Simulation summary

Ag3Sc3Se4Te2 in #12 (+1.12% shear strain between [001] and [010]) was studied in HSE06, where its average nearest-neighbour interatomic distance equals 2.753 Å, its smallest first-neighbour distance of selenium equals 2.674 Å and its longest Se–X distance (X = first-shell neighbor) equals 3.008 Å.

HfNb2Cu in P4/mmm (on the lattice of HfZr2Cu) was studied in PBEsol, where its average nearest-neighbour interatomic distance equals 2.887 Å and its mean bond length between the Nb site and its 13 nearest neighbours equals 3.056 Å.

MoSe8Sn2W in #156 (on the lattice of Sn2WMoS8) was studied in r2SCAN+rVV10 (remark: doubtful: two programs disagree under rev-vdW-DF2), where its average nearest-neighbour interatomic distance equals 2.592 Å and its mean bond length between the Se site and its 3 nearest neighbours equals 2.594 Å.

Within PBEsol, CoCu3 in #221 (spins tetrahedral) is found to have an average nearest-neighbour interatomic distance of 2.505 Å.